DFT results

## tetragonal La5Y4Mg (P4/mmm)
r2SCAN meta-GGA results
Vzz(Mg): -0.08 ×10²¹ V/m²
Mg quadrupolar asymmetry parameter ηQ: 0.00
Mg quadrupolar coupling constant CQ (absolute value): 0.387 MHz
highest nuclear quadrupole resonance frequency of magnesium: 0.116 MHz

## Nd3IrO7 (Pm)
r2SCAN meta-GGA results
Vzz(Ir): 24.3 ×10²¹ V/m²
Ir quadrupolar asymmetry parameter ηQ: 0.92
Ir quadrupolar coupling constant CQ (absolute value): 480 MHz
highest nuclear quadrupole resonance frequency of iridium: 271 MHz

## silicon (Si), vacancy
r2SCAN with HSE06 band edges results
remark: In silicon the first supercell misses the pairing of the vacancy's bonds. The larger one starts from its structures, and may miss that too, so +1 can come out stable, which it isn't
no. of unpaired electrons for defect charge +2: 0.00

## tetragonal Ba5AgIn2 (I4/mcm)
r2SCAN meta-GGA results
E_coh: 2.57 eV per atom
density of states at the Fermi energy: 0.93 per eV per atom
bare Sommerfeld coefficient: 17.44 mJ/(mol K²)
crystallographic density Dx: 4.74 g/cm^3